First-principles data

freestanding rutile-type TiO2 (P42/mnm) nanosheet with (110) faces and a thickness of 4 cation layers, pristine surface by one-shot HSE06 on r²SCAN+rVV10 orbitals and geometries (remark: not checked against measurements; these methods wrongly put other TiO2 phases below rutile) → energy difference ΔE relative to the bulk tetragonal rutile (P42/mnm) phase 138.1 meV per cation